{"formula": "intermetallic EuZnIn", "sg": "Pnma", "xc": "r2SCAN, quasi-harmonic to first order", "mean linear thermal expansion at 300 K by r2SCAN [10⁻⁶/K]": 18.5, "mean Grüneisen parameter at 300 K by r2SCAN": 1.54, "thermal pressure coefficient at 300 K by r2SCAN [MPa/K]": 2.56}
{"formula": "ZnB2Se4", "sg": "I-4", "xc": "PBEsol", "shear modulus [GPa]": 43, "Young's modulus [GPa]": 107}
{"formula": "As2Te2Se", "sg": "R-3m", "case": "temperature: 600, bands: hse06, carriers: electrons, doping: 19", "xc": "perturbation theory (r2SCAN)", "electronic permittivity, as AMSET was given it": 33.9}
{"formula": "Sc3Se4 (scandium selenide)", "sg": "C2/m", "case": "(0 0 1) facet", "xc": "r2SCAN", "work function [eV]": 4.15}
{"formula": "CsInSe2", "sg": "C2/c", "xc": "r2SCAN+rVV10", "shear modulus [GPa]": 10, "Young's modulus [GPa]": 26}
{"formula": "ordered HgAs0.75P1.25", "sg": "P1", "case": "temperature: 600, bands: hse06, carriers: holes, doping: 19", "xc": "perturbation theory (r2SCAN)", "electronic permittivity, as AMSET was given it": 12.6}
{"formula": "NiS2O6F2", "sg": "P-3", "xc": "r2SCAN+U+rVV10", "share of the heat-carrying phonons' scattering that is by four-phonon collisions at 300 K by the Boltzmann equation in r2SCAN+U [%]": 22.5, "free path beyond which half of the heat is carried at 300 K by the Boltzmann equation in r2SCAN+U [nm]": 14.3}
{"formula": "PtSi2As2", "sg": "P2_1/c", "xc": "r2SCAN", "bulk modulus [GPa]": 121}
{"formula": "rucklidgeite (PbBi2Te4)", "sg": "R-3m", "xc": "r2SCAN+rVV10", "shear modulus [GPa]": 22, "Young's modulus [GPa]": 53}
{"formula": "Rb2Zn3Sn2Sb6 (rubidium zinc tin antimonide)", "sg": "I-43m", "case": "temperature: 600, bands: hse06, carriers: holes, doping: 19", "xc": "strained cells' stresses (r2SCAN)", "longitudinal modulus, as AMSET was given it [GPa]": 72}
{"formula": "Ca4HfTi3Si4O20", "sg": "P-1", "case": "gap: G0W0, wavelength: 266, thickness: 500", "xc": "r2SCAN with independent particles and G0W0's gap", "spread of the onset of absorption between polarisations [eV]": 0.10, "absorption coefficient at 266 nm [per μm]": 0.00, "limiting solar efficiency of a film 500 nm thick [%]": 0.0, "electronic permittivity by independent particles": 3.41, "Abbe number": 40.9}
{"formula": "LiCu2Al", "sg": "Fm-3m", "xc": "r2SCAN", "formation energy [eV per atom]": -0.21}
{"formula": "TaBeB", "sg": "P63/mmc", "xc": "r2SCAN", "phonon-limited resistivity at 300 K along the best direction in r2SCAN [μΩ cm]": 9.40, "ratio of the highest to the lowest resistivity by direction in r2SCAN": 1.08, "phonon-limited resistivity at 77 K by Ziman's formula in r2SCAN [μΩ cm]": 1.01, "rise of the phonon-limited resistivity with temperature at 300 K in r2SCAN [% per K]": 0.460, "Drude lifetime of the electrons at 300 K in r2SCAN [fs]": 58.1, "plasma energy in r2SCAN [eV]": 2.92}
{"formula": "Tb2Pd2O7 (terbium palladium oxide)", "sg": "Fd-3m", "case": "temperature: 300", "xc": "Boltzmann equation in r2SCAN", "mean lattice thermal conductivity in r2SCAN at 300 K [W/(m K)]": 11.6, "lattice thermal conductivity in its worst direction at 300 K by the Boltzmann equation in r2SCAN [W/(m K)]": 11.56, "ratio of the best direction's lattice thermal conductivity to the worst's at 300 K by the Boltzmann equation in r2SCAN": 1.00, "mean width of the phonons, as a share of their frequency, at 300 K by the Boltzmann equation in r2SCAN [%]": 1.50, "share of the lattice thermal conductivity that is tunnelling between modes at 300 K by the Boltzmann equation in r2SCAN [%]": 4.00}
{"formula": "Ta2YCaO3N3", "sg": "R3", "xc": "HSE06", "computed band gap [eV]": 3.14}
{"formula": "Cs5BiMo4O16 (cesium bismuth molybdenum oxide)", "sg": "C2/c", "xc": "HSE06", "computed least direct gap [eV]": 4.86}
{"formula": "Ca3PbSe4 (calcium lead selenide)", "sg": "I4/mmm", "xc": "r2SCAN+rVV10", "magnetic moment [μB per atom]": 0.00}
{"formula": "Ca3SnTe4 (calcium tin telluride)", "sg": "Pm-3m", "xc": "r2SCAN+rVV10", "volume [Å³ per atom]": 31.9}
{"formula": "Co20Zn3B6 (cobalt zinc boride)", "sg": "Fm-3m", "xc": "r2SCAN", "magnetic moment [μB per atom]": 0.97}
{"formula": "KN3H", "sg": "P1", "xc": "HSE06", "volume [Å³ per atom]": 17.7}
{"formula": "Sc5GeSe5(0 1 0) surface", "sg": "C2/m", "xc": "r2SCAN", "surface energy [J/m²]": 0.54}
{"formula": "V2O(PO4)", "sg": "I41/amd", "xc": "r2SCAN+U", "shear modulus [GPa]": 93, "Young's modulus [GPa]": 236}
{"formula": "intermetallic NaAlSn5", "sg": "Cmc2_1", "xc": "r2SCAN+rVV10", "volume [Å³ per atom]": 30.6}
{"formula": "Tl2HgS4", "sg": "I-42m", "case": "wavelength: 940, thickness: 800, diameter: 10, bias: 2.8, gap: HSE06, bands: hse06", "xc": "HSE06, with r2SCAN's spin-orbit correction", "computed band gap in the photodiode [eV]": 1.05}